Computed values

Q: What does HSE06 give for the (01-12) surface of SrNi2(AsO4)2 in R-3 (ending in O over Ni, from the bulk band edges)?
A: The ionization potential is 7.9 eV.

Task: estimate the r2SCAN with HSE06 band edges result for a Si-on-As substitution in As1 Cd2 Na3 O6 in C2/m (remark: further charges may be stable).
Answer: transition level above valence band (0/-1) 1.42 eV and transition level below conduction band (0/-1) 1.55 eV

Task: estimate the r2SCAN result for an Al-on-Sn substitution complexed with a Zn-on-Sn substitution in rutile SnO2 (remark: the host may rearrange around Al_Sn–Zn_Sn(-1)).
Answer: binding energy (positive if they attract) (Al_Sn(-1) + Zn_Sn(0) → Al_Sn–Zn_Sn(-1)) 0.36 eV

Task: estimate the r2SCAN with HSE06 band edges result for a Nd-on-Ba substitution in fluorite-type BaF2 (remark: further charges may be stable).
Answer: unpaired electrons outside 4f shells (charge +1) 0.00 and unpaired electrons outside 4f shells (charge 0) 1

Q: What does r2SCAN+U give for the (010) Al1 Mo1 O4 surface in Cmmm (O-terminated, with AlMoO2 beneath)?
A: The outer atoms move out from slab middle (O) is -0.01 Å.

Q: What does r2SCAN with HSE06 band edges give for P on N's site in β-SrCN2 in R-3m (in the growth that favours it most)?
A: The formation energy with Fermi level in mid gap is 1.82 eV.

Q: What does r2SCAN give for a neutral B vacancy in hexagonal VB2 (boron chemical potential at its upper limit)?
A: The unrelaxed formation energy is 0.85 eV and the change of net moment is 0.0 μB.

Q: What does r2SCAN give for a substitutionally disordered alloy of Pd0.75Al0.25F3 in R-3c?
A: The formation energy is -2.0 eV/atom.

Task: estimate the r2SCAN result for a random alloy of Pt3In0.25Mn0.75 in Pm-3m.
Answer: mixing energy 6.5 meV/atom, interaction parameter 0.138 eV per shared site, net spin moment 0.88 μB/atom, density 17.82 g/cm³ and volume above Vegard's law 0.2 %

Q: What does r2SCAN with HSE06 band edges give for H at an interstitial site in Ca1 O12 S3 Zr1 in R3c (under the most favorable growth conditions for the defect)?
A: The formation energy with Fermi level at valence band top (charge +1) is -2.19 eV and the formation energy with Fermi level at valence band top (charge -1) is 5.98 eV.

Task: estimate the r2SCAN result for the (0001) Ba2 O6 Te1 Zn1 surface in R-3m (terminated by half a layer of Zn, with Ba beneath, from the bulk band edges).
Answer: electron affinity 2.1 eV

Q: What does HSE06 give for a Br-on-S substitution in Nd10 S19 in P42/n (2a site at (0.25, 0.25, 0.25)) (remark: 4f levels left out)?
A: The transition level above valence band (+1/0) is 1.17 eV and the transition level below conduction band (+1/0) is 0.02 eV.